At the PET-OMAD-S (machine-learned potential) level, intermetallic La3YAl8 [P-4m2, tetragonal] shows a formation energy of -0.46 eV per atom.

At the PET-MAD-S 1.6 (machine-learned potential) level, Ge5 Si2 Sn3 [R3m, rhombohedral] shows a formation energy of 0.08 eV per atom.